Calculated properties

When an antiparallel bilayer of CdI2-type ZnCl2 on H-MoTe2 in AbA CbA stacking (stacking sequence read from the bottom up, capital letters denote anions, lattice-matched by strain) is calculated with r²SCAN+rVV10 (remark: not checked against measurements), the total energy referenced to the AbA BaC-stacked structure is 7.90 meV per unit cell, the interlayer spacing d (between the facing atomic planes) is 3.466 Å, the electrostatic potential of the top vacuum region relative to the bottom one is 143.2 mV, the rigid-layer shear mode frequency is 13.0 cm⁻¹, the interlayer breathing mode frequency in the rigid-layer approximation is 29.0 cm⁻¹ and the sheet density of electrons donated by the lower layer to the upper layer is -3.05 ×10¹² cm⁻².

We ran HSE06-D3(BJ) on r²SCAN+rVV10 geometries on an antiparallel bilayer of PtS2 on H-MoTe2 midway between AbA BaC and AbA CbA stacking (stacking sequence read from the bottom up, capital letters denote anions, lattice-matched by strain) (remark: not checked against measurements; sensitive to the layer spacing, which this method didn't relax) and found that its total energy referenced to the AbA BaC-stacked structure is 35.65 meV per unit cell.

We ran r²SCAN+rVV10 on an antiparallel bilayer of HfS2 on H-MoTe2 in AbA AcB stacking (sites lettered from the bottom, anions in capitals, strained to a common lattice) (remark: not checked against measurements; rough, as the gap is nearly or fully closed) and found that its total energy referenced to the AbA BaC-stacked structure is 66.32 meV per unit cell, its interlayer spacing d (between the facing atomic planes) is 3.880 Å and its electrostatic potential of the top vacuum region relative to the bottom one is -168.6 mV.

When an antiparallel bilayer of MgCl2 on H-MoTe2 with its upper layer shifted 5/6 of the cell's long diagonal from AbA AcB stacking (sites lettered from the bottom, anions in capitals, strained to a common lattice, AbA BaC is at 1/3) is calculated with r²SCAN+rVV10 (remark: not checked against measurements), the total energy referenced to the AbA BaC-stacked structure is 33.03 meV per unit cell, the interlayer spacing d (between the facing atomic planes) is 3.780 Å and the electrostatic potential of the top vacuum region relative to the bottom one is 113.9 mV.